formula & system & functional & remark & result \\
\hline
H2_ads → 2 H_ads on Ru(10-15) (C2H5 precoverage = 5.9 nm⁻²) & 1.35 nm² of surface per periodic cell & harmonic transition-state theory on r²SCAN+rVV10//rev-vdW-DF2 & the same calculation in rev-vdW-DF2 missed its lab check on clean surfaces' barriers; the layer rearranges into a lower form than its reference; it may split as it lands; the barrier may be too high, as the path starts above the reactants' lowest state; counts from the reactant's rearranged layer; the top may be too high, as its layer is in a higher form than the reactant's; the search may have missed a lower arrangement of the layer & lg(k_fwd/s⁻¹) at 200 °C 6.7; lg(k_fwd/s⁻¹) at 300 °C 7.8; lg(k_fwd/s⁻¹) at 400 °C 8.6 \\
the reaction Mo((CH3)3CN)2Cl2* + B* → Mo((CH3)3CN)2Cl* + BCl* on Mo(110) & - & harmonic transition-state theory on RPBE//rev-vdW-DF2 & the barrier may be far too high, as the path may not begin at the reactant's lowest pose & lg(kf/s⁻¹) at 200 °C, site-normalised, unit coverages -4.0; lg(kf/s⁻¹) at 300 °C, site-normalised, unit coverages -1.1; lg(kf/s⁻¹) at 400 °C, site-normalised, unit coverages 0.9; common logarithm of the rate constant of the back reaction in s⁻¹ per site, at 300 °C and unit coverages 0.5 \\
reaction CpH* → (Cp)* + H* on Rh(111) precovered with 7.9 CO per nm² & 1.01 nm² of surface per periodic cell & harmonic transition-state theory on optB88-vdW//rev-vdW-DF2 & the same calculation in rev-vdW-DF2 missed its lab check on clean surfaces' barriers & lg(k_fwd/s⁻¹) at 200 °C 10.7; lg(k_fwd/s⁻¹) at 300 °C 11.1; lg(k_fwd/s⁻¹) at 400 °C 11.4; common logarithm of the rate constant of the back reaction in s⁻¹ per site, at 300 °C and unit coverages 6.4 \\
decomposition of surface-bound CCHCH2CCCH2CH2CO to surface-bound CCHCHCCCH2CH2CO and hydrogen adatom on Ir(211) & - & harmonic transition-state theory on r²SCAN+rVV10//rev-vdW-DF2 & the same calculation in rev-vdW-DF2 missed its lab check on barriers & lg(k_fwd/s⁻¹) at 200 °C 7.4; lg(k_fwd/s⁻¹) at 300 °C 8.4; lg(k_fwd/s⁻¹) at 400 °C 9.1; common logarithm of the rate constant of the back reaction in s⁻¹ per site, at 300 °C and unit coverages 1.6 \\